Calculated properties

formula  space group  system  theory  result
Sc5SeS4  R-3m  Cl substituting for Se, 1 in 4  PET-MAD-S 1.6 (machine-learned potential)  substitution energy E_sub 0.7 eV
cubic pyrochlore Nb2Ca2O7  -  point defect Si_Nb, 1 of 8 replaced  DFT-PBEsol  unit cell dimension a 10.29 Å; average distance from the dopant site to its 6 nearest neighbors 1.803 Å; volume change per atom -3.224 %